Simulation summary

## H interstitial in low-density amorphous InGaZnO4 (5.24 g/cm³), avg. over O sites with 2 O–In, 1 O–Ga and 1 O–Zn bonds
DFT (r2SCAN) results
remark: a learned potential made the glass; not checked against measurements
ΔE relative to the O-site average, q = +1: 0.14 eV